Computed values

According to r2SCAN molecular dynamics, a recoiling Se atom in WSe2 (2H polytype, bonded to 3 W, 150-atom cell at 0 K, at r2SCAN+rVV10's lattice, kicked about 3° off the line of one of its bonds, towards that neighbour, 3° from pointing at a bonded neighbour, 46° from the c axis, on a line that passes 0.1 Å from the W atom 2.5 Å ahead) has a largest single-atom E_kin excluding the struck atom, following a recoil of 32.6 eV of 21.1 eV and a largest single-atom E_kin excluding the struck atom, following a recoil of 35.7 eV of 23.5 eV.